Calculated properties

## TiAgCuAl [F-43m]
PET-OMat-S (machine-learned potential) results
lowest optical phonon at the zone centre (negative if imaginary): 119.4 cm⁻¹

## Mg₂Be₃Se₄Te [Imm2]
MACE-MPA-0 (machine-learned potential) results
lowest optical phonon at the zone centre (negative if imaginary): 47.33 cm⁻¹

## C₃H₆S [P2₁/c]
r2SCAN+D3(BJ) results
lowest optical phonon at the zone centre (negative if imaginary): 46.70 cm⁻¹

## NaAg₂VS₃Se [Cm]
GGA-PBEsol results
lowest optical phonon at the zone centre (negative if imaginary): 44.14 cm⁻¹

## Cu₃BiO₄ [I4̄2m]
MACE-MPA-0 (machine-learned potential) results
lowest optical phonon at the zone centre (negative if imaginary): -83.23 cm⁻¹

## La₃Ir₇Pd₂ [R3̄m]
PET-OMat-S (machine-learned potential) results
lowest optical phonon at the zone centre (negative if imaginary): 54.39 cm⁻¹

## TaCo₂Cu [Fm3̄m]
HSE results
lowest optical phonon at the zone centre (negative if imaginary): 186.2 cm⁻¹

## PtGe4 [P3121]
GGA-PBEsol results
lowest optical phonon at the zone centre (negative if imaginary): 66.34 cm⁻¹

## Zr2FeGaC [P4/mmm]
PET-OMat-S (machine-learned potential) results
remark: not the ground state
lowest optical phonon at the zone centre (negative if imaginary): 51.62 cm⁻¹

## K₂Cu₂STe [Amm2]
PET-OMAD-S (machine-learned potential) results
lowest optical phonon at the zone centre (negative if imaginary): 14.91 cm⁻¹

## YSiGe [P6₃/mmc]
PET-OMAD-S (machine-learned potential) results
lowest optical phonon at the zone centre (negative if imaginary): 84.67 cm⁻¹

## Co₂NiIn [P4/mmm]
HSE results
lowest optical phonon at the zone centre (negative if imaginary): 103.9 cm⁻¹

## NbZrGe₂O₈ [P4̄2m]
MACE-MPA-0 (machine-learned potential) results
lowest optical phonon at the zone centre (negative if imaginary): -188.8 cm⁻¹

## C₄H₁₀N₂S₄ [P2₁/c], at 8 GPa
vdW-DF3-opt2 results
lowest optical phonon at the zone centre (negative if imaginary): 46.81 cm⁻¹

## RbMgCrF₆ [P312]
PET-OMat-S (machine-learned potential) results
lowest optical phonon at the zone centre (negative if imaginary): 72.57 cm⁻¹

## Co2NiAg [P21/m]
GGA-PBEsol results
lowest optical phonon at the zone centre (negative if imaginary): 62.10 cm⁻¹